First-principles data

Within scalar-relativistic r²SCAN, an isolated pair of neutral Ne and La atoms (lowest electronic state found) is found to have a HOMO energy at 0.5 Å of -2.80 eV, a HOMO energy at 0.6 Å of -3.28 eV, a HOMO energy at 0.7 Å of -3.30 eV, a HOMO energy at 0.8 Å of -3.19 eV, a HOMO energy at 0.9 Å of -3.07 eV and a HOMO energy at 1 Å of -3.04 eV.

Within scalar-relativistic r²SCAN, the P–V pair (neutral atoms, isolated) (lowest-lying electronic state obtained) is found to have a HOMO energy at 1 Å of -3.41 eV, a HOMO energy at 1.1 Å of -3.11 eV, a HOMO energy at 1.2 Å of -3.63 eV, a HOMO energy at 1.3 Å of -3.81 eV, a HOMO energy at 1.4 Å of -3.58 eV and a HOMO energy at 1.5 Å of -4.39 eV.

Within scalar-relativistic r²SCAN, the O–Te pair (neutral atoms, isolated) (lowest-lying electronic state obtained) is found to have a HOMO energy at 1.1 Å of -4.78 eV, a HOMO energy at 1.2 Å of -4.85 eV, a HOMO energy at 1.3 Å of -5.02 eV, a HOMO energy at 1.4 Å of -5.23 eV, a HOMO energy at 1.5 Å of -5.46 eV and a HOMO energy at 1.6 Å of -5.70 eV.

the Hg–Pb pair (neutral atoms, isolated) (lowest-lying electronic state obtained) was studied in scalar-relativistic r²SCAN, where its HOMO energy at 1 Å equals -7.31 eV, its HOMO energy at 1.1 Å equals -6.57 eV, its HOMO energy at 1.2 Å equals -5.68 eV, its HOMO energy at 1.3 Å equals -5.04 eV, its HOMO energy at 1.4 Å equals -5.32 eV and its HOMO energy at 1.5 Å equals -5.55 eV.